## SrYAgTe2S (Cmcm)
r2SCAN+rVV10 shifted to the HSE06 gap results
index of refraction for a-polarized light (589 nm): 3.28
refractive index n along [010] at λ = 589 nm: 3.18
refractive index n in the crystallographic c direction at λ = 589 nm: 2.94

## Ti6SnBi2 (P-62m)
r²SCAN results
mean Bader basin volume V_Bader of Ti: 14.0 Å^3
mean Bader basin volume V_Bader of Sn: 29.2 Å^3
mean Bader basin volume V_Bader of Bi: 32.7 Å^3

## Ti3O3N2 (Cm)
r²SCAN results
bulk-to-shear modulus ratio: 2.19
longitudinal sound velocity v_L: 9.06 km/s
shear-wave speed c_s: 4.83 km/s
v_m: 5.40 km/s
Debye characteristic temperature: 714 K
minimum lattice thermal conductivity κ_min: 2.1 W/m·K

## Nb3MoIr4 (Pmmm)
r²SCAN results
calculated E_g: 0.00 eV